First-principles data

| Compound | Space group | Case | Method | Remark | Theoretical band gap [eV] |
|---|---|---|---|---|---|
| BeCdSnPbAs₄ | C2 | - | PBEsol | - | 0.00 |
| In₄GaNAs₄ | I-4 | - | r²SCAN | doubtful: the gap is so narrow that the bands may be crossed or inverted | 0.02 |
| Ru4RhAl5 | - | (110) film, about 9 Å thick ({310} on the underlying cubic axes), with Ga for the outermost Al | HSE12s+SOC | - | 0.00 |
| In₃Al₂GaP₆ | Cm | - | evGW@r²SCAN | - | 2.02 |
| CoMoAs₂(10-10) surface | P6₃/mmc | film thickness 8.9 Å | PBEsol | - | 0.00 |
| BaZnSi | P6₃/mmc | - | HSE06 | - | 0.00 |
| ordered Hf₀.₅Ti₀.₅S₂ | P-1 | - | PBE0 | - | 1.74 |
| RhCu₅Al₆(010) surface | Cmmm | film thickness 6.3 Å | HISS | - | 0.00 |